* ZrSrN2 [R-3m]: r2SCAN mean LO phonon frequency ω_LO 64 meV
* Cd4MgSe5 [R3m]: r²SCAN+rVV10 and r²SCAN mean LO phonon frequency ω_LO 28 meV
* AlAs: r2SCAN mean LO phonon frequency ω_LO 49 meV
* Ga4CdSb4S [R3m]: r²SCAN+rVV10 and r²SCAN mean LO phonon frequency ω_LO 29 meV
* SrCaGe2N4 [I-4]: r2SCAN mean LO phonon frequency ω_LO 61 meV
* NbSrSbO6 [P-31c]: r2SCAN mean LO phonon frequency ω_LO 62 meV
* AgLaSeS [R-3m]: r²SCAN+rVV10 and r²SCAN mean LO phonon frequency ω_LO 26 meV
* Ba3CaNb2O9 [P-3m1]: r2SCAN mean LO phonon frequency ω_LO 63 meV
* CuLaBaSe2S [Cmcm]: r²SCAN+rVV10 and r²SCAN mean LO phonon frequency ω_LO 25 meV
* Al3GaAs4 [P-43m]: r2SCAN mean LO phonon frequency ω_LO 44 meV
* CsNaTiF6 [Pbcm]: r2SCAN mean LO phonon frequency ω_LO 31 meV
* Bi2CaSe4 [R-3m]: r²SCAN+rVV10 and r²SCAN mean LO phonon frequency ω_LO 19 meV
* NiNa3H5 [Cmcm]: r2SCAN mean LO phonon frequency ω_LO 41 meV
* BaAsSe3 [P21/c]: r²SCAN+rVV10 and r²SCAN mean LO phonon frequency ω_LO 16 meV
* Zn5Te4Se [P3m1]: r²SCAN+rVV10 and r²SCAN mean LO phonon frequency ω_LO 26 meV
* TiZrO4 [P2/c]: r2SCAN mean LO phonon frequency ω_LO 82 meV